Simulation summary

| crystal | symmetry | system | method | result |
|---|---|---|---|---|
| wurtzite-stannite CdCu₂SiSe₄ | - | substitutional As impurity at the Si site (As(Si)), 1 in 4 | HSE | computed largest eigenvalue gap in the neighborhood of the Fermi level 0.992 eV; computed ε(lowest unoccupied) − ε(highest occupied) 0.000 eV |
| GaCoIrSc | F4̄3m | substitutional Nb impurity at the Sc site (Nb(Sc)), 1 in 8 | r²SCAN | lattice parameter a 6.121 Å; average distance from the dopant site to its 8 nearest neighbors 2.605 Å; relative change in volume per atom 1.538 % |
| PbSi2Ge3 | C2221 | - | PET-OMat-S (machine-learned potential) | enthalpy of formation 0.15 eV atom⁻¹ |
| Zn7Ga3 | P-1 | - | vdW-DF-cx | electronic DOS in a window of about ±0.4 eV centered on the Fermi energy 0.258 states/eV per atom |